Simulation summary

Within B2GP-PLYP-D3(BJ)//ωB97X-D3(BJ), the gas-phase electron-impact dissociative ionization MoCl6 + e⁻ → Cl⁺ + MoCl5 + 2e⁻ (remark: not checked against measurements) is found to have a thermodynamic threshold energy at 0 K of 14.49 eV.